{"formula": "amorphous In-Zn-O with In:Zn = 1:2", "case": "Zn atom (bonded to 5 O at 1.93 to 2.24 Å), non-defective cell, melt-quench realization 7", "xc": "LAK on r2SCAN geometries", "remark": "such values missed their lab check; a learned potential made the glass", "⁶⁷Zn NQCC (C_Q) [MHz]": -29.1}
{"formula": "amorphous mixed oxide of indium, gallium and zinc in the atomic proportions 2:3:1", "case": "Zn atom (bonded to 4 O; 3.83 Å from the defect) at an O vacancy holding one H (charge +1; as H on metal; the missing O was bonded to 1 In and 2 Ga; nearest metals Ga at 1.8 Å, In at 1.9 Å, Ga at 2.8 Å, Ga at 3.3 Å and Ga at 3.4 Å)", "xc": "LAK on r2SCAN geometries", "remark": "such values missed their lab check; a learned potential made the glass", "⁶⁷Zn NQCC (C_Q) [MHz]": 21.7}
{"formula": "amorphous Ga-Zn-O with Ga:Zn = 2:1", "case": "Zn atom (bonded to 6 O; 4.00 Å from the defect) at interstitial H (charge -1; as H on metal; nearest metals Ga at 1.6 Å, Zn at 1.9 Å, Ga at 3.0 Å, Ga at 3.3 Å and Ga at 3.6 Å)", "xc": "LAK on r2SCAN geometries", "remark": "such values missed their lab check; a learned potential made the glass; usually not the lowest form at this charge; includes a lasting rearrangement of the glass", "⁶⁷Zn NQCC (C_Q) [MHz]": -23.7}
{"formula": "amorphous mixed oxide of indium, gallium and zinc in the atomic proportions 3:2:1", "case": "Zn atom (bonded to 4 O; 3.64 Å from the defect) at interstitial H (charge +1; as a hydroxyl; nearest metals In at 2.6 Å, In at 2.7 Å, In at 2.7 Å, Ga at 2.8 Å and In at 3.0 Å)", "xc": "LAK on r2SCAN geometries", "remark": "such values missed their lab check; a learned potential made the glass", "⁶⁷Zn NQCC (C_Q) [MHz]": 23.2}
{"formula": "amorphous mixed oxide of indium, gallium and zinc in the atomic proportions 1:3:6", "case": "Zn atom (bonded to 5 O at 1.97 to 2.14 Å), non-defective cell, melt-quench realization 5", "xc": "LAK on r2SCAN geometries", "remark": "such values missed their lab check; a learned potential made the glass", "⁶⁷Zn NQCC (C_Q) [MHz]": 6.2}
{"formula": "amorphous InGaZnO4", "case": "Zn atom (bonded to 4 O; 3.98 Å from the defect) at an O vacancy with one H 2.3 Å away (charge +1; as H on metal; the missing O was bonded to 1 In, 1 Ga and 2 Zn; the metals nearest to the vacant site are Ga at 2.0 Å, Zn at 2.2 Å, Zn at 2.4 Å, In at 3.0 Å and Ga at 3.1 Å)", "xc": "LAK on r2SCAN geometries", "remark": "such values missed their lab check; a learned potential made the glass", "⁶⁷Zn NQCC (C_Q) [MHz]": 16.6}
{"formula": "amorphous mixed oxide of indium, gallium and zinc in the atomic proportions 2:1:1", "case": "Zn atom (bonded to 4 O; 3.30 Å from the defect) at interstitial H (charge +1; as a hydroxyl; nearest metals Zn at 2.6 Å, In at 2.7 Å, In at 3.0 Å, In at 3.0 Å and In at 3.0 Å)", "xc": "LAK on r2SCAN geometries", "remark": "such values missed their lab check; a learned potential made the glass; includes a lasting rearrangement of the glass", "⁶⁷Zn NQCC (C_Q) [MHz]": 16.7}
{"formula": "amorphous mixed oxide of indium, gallium and zinc in the atomic proportions 3:1:2", "case": "Zn atom (bonded to 4 O; 2.75 Å from the defect) at interstitial H (charge -1; as a hydroxyl; nearest metals Ga at 2.6 Å, In at 2.7 Å, In at 2.7 Å, Zn at 2.8 Å and Zn at 2.8 Å)", "xc": "HSE06 on r2SCAN geometries", "remark": "such values missed their lab check; a learned potential made the glass; metals trap two of the electrons, and in HSE06 such forms are almost never as stable as charge +1; includes a lasting rearrangement of the glass", "⁶⁷Zn NQCC (C_Q) [MHz]": 28.0}
{"formula": "amorphous Ga-Zn-O with Ga:Zn = 1:2", "case": "Zn atom (bonded to 4 O; to 5 O without the defect; 2.87 Å from the defect) at interstitial H (charge -1; as H on metal; nearest metals Zn at 1.6 Å, Zn at 1.7 Å, Zn at 2.9 Å, Zn at 3.1 Å and Ga at 3.2 Å)", "xc": "r2SCAN meta-GGA", "remark": "such values missed their lab check; a learned potential made the glass; usually not the lowest form at this charge", "⁶⁷Zn NQCC (C_Q) [MHz]": 9.5, "electric field gradient asymmetry parameter": 0.86}
{"formula": "amorphous mixed oxide of indium, gallium and zinc in the atomic proportions 5:1:6", "case": "Zn atom (bonded to 4 O and 1 H; to 4 O without the defect; 2.16 Å from the defect) at interstitial H (charge -1; as H on metal; nearest metals Zn at 1.6 Å, Zn at 1.9 Å, In at 2.0 Å, Zn at 2.2 Å and In at 3.4 Å)", "xc": "r2SCAN meta-GGA", "remark": "such values missed their lab check; a learned potential made the glass; usually not the lowest form at this charge", "⁶⁷Zn NQCC (C_Q) [MHz]": -9.0, "electric field gradient asymmetry parameter": 0.71}
{"formula": "amorphous Ga-Zn-O with Ga:Zn = 1:5", "case": "Zn atom (bonded to 4 O at 1.93 to 2.12 Å) (the higher in coupling of 2 such), non-defective cell, melt-quench realization 5", "xc": "LAK on r2SCAN geometries", "remark": "such values missed their lab check; a learned potential made the glass", "⁶⁷Zn NQCC (C_Q) [MHz]": 28.2}
{"formula": "amorphous In-Zn-O with In:Zn = 5:1", "case": "Zn atom (bonded to 4 O at 1.91 to 2.01 Å), non-defective cell, melt-quench realization 6", "xc": "r2SCAN with semicore states", "remark": "such values missed their lab check; a learned potential made the glass", "⁶⁷Zn NQCC (C_Q) [MHz]": 18.8}